| Crystal | Space group | Functional | Energy of mixing from CdGa4Sb4S and CdGa4Sb4Te in the R3m structure [meV/atom] |
|---|---|---|---|
| ordered CdGa₄Sb₄Te₀.₅S₀.₅ | Pm | hybrid DFT (HSE06) | 0.255 |